1. trigonal CdMg2K3F9 in P-3m1: r²SCAN density 3.595 g/cm³, mean distance to the nearest neighbour 2.172 Å, lattice constant a 5.789 Å, lattice constant c 7.150 Å, mean distance from Mg to its 6 nearest neighbours 1.980 Å, mean distance from Cd to its 6 nearest neighbours 2.200 Å